Task: estimate the DFT (PBEsol) result for the (11-20) surface of Cr2InCl6 [P-31m] (9.3 Å film).
Answer: surface formation energy 0.2 J m-2

Task: estimate the DFT (PBEsol) result for the (110) surface of TiMnIrGe [F-43m] (6.3 Å film).
Answer: surface formation energy 2.1 J m-2

Task: estimate the HSE06 hybrid DFT result for the (010) surface of TaRuSi [Pnma] (3.8 Å film) (remark: doubtful: it includes the strain energy of another functional's geometry).
Answer: surface formation energy 2.8 J m-2

Q: What does r²SCAN+rVV10 give for a Mg2B(010) slab [No. 12] (d_slab = 9.4 Å) (remark: doubtful: it includes the strain energy of another functional's geometry)?
A: The surface formation energy is 1.4 J m-2.

Task: estimate the DFT-LDA result for a MgSc4PdCu2(11-20) slab [No. 166] (d_slab = 9.3 Å) (remark: doubtful: it includes the strain energy of another functional's geometry).
Answer: surface formation energy 1.5 J m-2

Task: estimate the vdW-DF3-opt2 result for the (001) surface of Cs2CaF4 [I4/mmm] (22.1 Å film).
Answer: surface formation energy 0.2 J m-2

Q: What does PET-MAD-S 1.6 (machine-learned potential) give for the (100) surface of SrIn2I4 [C2/m] (18.2 Å film)?
A: The surface formation energy is 0.1 J m-2.

Q: What does HSE03 give for a Nb2V2C3(001) slab [No. 12] (d_slab = 5.0 Å) (remark: doubtful: it includes the strain energy of another functional's geometry)?
A: The surface formation energy is 2.4 J m-2.

Q: What does rSCAN give for a Pb6Se5Te(10-10) slab [No. 164] (d_slab = 11.3 Å) (remark: doubtful: it includes the strain energy of another functional's geometry)?
A: The surface formation energy is 0.4 J m-2.

Task: estimate the HSE06 hybrid DFT result for the (101) surface of Mo4Rh5Zn [P4/mmm] (5.4 Å film) (remark: doubtful: it includes the strain energy of another functional's geometry).
Answer: surface formation energy 2.8 J m-2

Task: estimate the HSE06 hybrid DFT result for a CdHg2Te3(110) slab [No. 22] (d_slab = 9.0 Å) (remark: doubtful: it includes the strain energy of another functional's geometry).
Answer: surface formation energy 0.0 J m-2

Task: estimate the HISS result for a Rb2PdH4(100) slab [No. 136] (d_slab = 5.8 Å) (remark: doubtful: it includes the strain energy of another functional's geometry).
Answer: surface formation energy 0.2 J m-2

Q: What does r2SCAN meta-GGA give for an ordered AlP0.25As0.75(11-20) slab [No. 156] (d_slab = 9.9 Å)?
A: The surface formation energy is 0.8 J m-2.

Q: What does optB88-vdW give for an Ag2TeS2Se(010) slab [No. 36] (d_slab = 12.6 Å) (remark: doubtful: it includes the strain energy of another functional's geometry)?
A: The surface formation energy is 0.2 J m-2.

Q: What does HSE06 hybrid DFT give for a TiMo3(110) slab [No. 225] (d_slab = 4.4 Å) (remark: doubtful: it includes the strain energy of another functional's geometry)?
A: The surface formation energy is 2.8 J m-2.

Q: What does DFT (PBEsol) give for the (100) surface of Sr2TaO4 [I4/mmm] (8.0 Å film)?
A: The surface formation energy is 1.0 J m-2.

Task: estimate the r²SCAN+SOC result for a V2GaC MAX phase(10-10) slab (d_slab = 5.0 Å) (remark: doubtful: it includes the strain energy of another functional's geometry).
Answer: surface formation energy 2.8 J m-2

Task: estimate the SevenNet-l3i5 (machine-learned potential) result for an arsenopyrite-type FeAsSe(010) slab (d_slab = 11.6 Å).
Answer: surface formation energy 0.9 J m-2

Task: estimate the HSE06 hybrid DFT result for a Ca3La2(11-20) slab [No. 166] (d_slab = 3.7 Å) (remark: doubtful: it includes the strain energy of another functional's geometry).
Answer: surface formation energy 0.7 J m-2

Q: What does r²SCAN+SOC give for the (100) surface of YPt2GaGe [P4/nmm] (6.2 Å film) (remark: doubtful: it includes the strain energy of another functional's geometry)?
A: The surface formation energy is 1.3 J m-2.

Q: What does WC give for a Na2Nb2Se3S(11-20) slab [No. 156] (d_slab = 8.7 Å) (remark: doubtful: it includes the strain energy of another functional's geometry)?
A: The surface formation energy is 1.1 J m-2.

Q: What does r2SCAN meta-GGA give for the (11-20) surface of Co2PdNi4 [R-3m] (6.3 Å film)?
A: The surface formation energy is 2.1 J m-2.

Q: What does optB88-vdW give for the (11-20) surface of Mg2Cd3S4Te [R3m] (4.2 Å film) (remark: doubtful: it includes the strain energy of another functional's geometry)?
A: The surface formation energy is 0.5 J m-2.

Task: estimate the PET-MAD-S 1.6 (machine-learned potential) result for a Ca2Pd6Sn(0001) slab [No. 164] (d_slab = 11.9 Å).
Answer: surface formation energy 1.1 J m-2

Q: What does DFT (PBEsol) give for the (010) surface of Y2Cu2O5 [C2/m] (3.9 Å film)?
A: The surface formation energy is 1.2 J m-2.

Q: What does r²SCAN+D3(BJ) give for a MgHg2Se3(010) slab [No. 44] (d_slab = 12.9 Å)?
A: The surface formation energy is 0.3 J m-2.

Task: estimate the optB88-vdW result for the (100) surface of CuAsSe [Pnma] (17.4 Å film) (remark: doubtful: it includes the strain energy of another functional's geometry).
Answer: surface formation energy 0.5 J m-2

Task: estimate the DFT (PBEsol) result for the (100) surface of Mg5LaY2 [I4/mmm] (7.9 Å film).
Answer: surface formation energy 1.0 J m-2

Q: What does DFT (PBEsol) give for the (010) surface of Zn2SeTe [Cm] (10.4 Å film)?
A: The surface formation energy is 0.3 J m-2.

Task: estimate the r²SCAN+D3(BJ) result for an α-silver metavanadate(001) slab [No. 15] (d_slab = 5.3 Å) (remark: doubtful: it includes the strain energy of another functional's geometry).
Answer: surface formation energy 0.6 J m-2

Task: estimate the r2SCAN meta-GGA result for a RaAs2O6(10-11) slab [No. 162] (d_slab = 10.4 Å).
Answer: surface formation energy 0.6 J m-2

Task: estimate the HSE06 hybrid DFT result for a V3C(010) slab [No. 62] (d_slab = 13.1 Å) (remark: doubtful: it includes the strain energy of another functional's geometry).
Answer: surface formation energy 3.1 J m-2